Q: What does DFT-PBEsol give for ZrTiAs (P-62m)?
A: The volume is 17.2 Å3/atom.

Q: What does r2SCAN+U give for V2O5 (P4/nmm)?
A: The magnetic moment per atom is 0.00 Bohr magnetons per atom.

Q: What does r2SCAN+rVV10 give for BaSrNbMoO6 (I-4)?
A: The volume is 13.3 Å3/atom.

Q: What does r2SCAN+rVV10 give for Sr3Ni4Pt2Zn6 (I4/mmm)?
A: The density is 7.93 g cm⁻³, the cohesive energy is 3.52 eV per atom and the DOS at the Fermi level is 0.397 per eV per atom.

Q: What does r2SCAN+U give for Na2Li3Fe5O10 (P-1)?
A: The volume is 9.8 Å3/atom.

Q: What does r2SCAN+rVV10 give for Ca2HfO4 (P21/c)?
A: The density is 5.55 g cm⁻³, the signed distance to the hull of all other phases (positive above) is 52 meV atom⁻¹ and the cohesive energy is 6.75 eV per atom.

Q: What does r2SCAN+rVV10 give for BaH3BO4 (P-1)?
A: The bulk modulus is 59 GPa.

Task: estimate the DFT-r2SCAN result for ScReSn4 (I4/mcm).
Answer: bulk modulus 100 GPa